{"compound": "monoclinic hafnium dioxide", "system": "hafnium-site titanium paired with lithium at an interstitial site, net magnetization 1 μB (q = 0), 2 μB (q = -1)", "method": "r2SCAN", "remark": "the host also self-traps holes; such values missed their lab check", "full width at half maximum of the emission band at 0 K for hole capture at charge -1 [eV]": 0.50}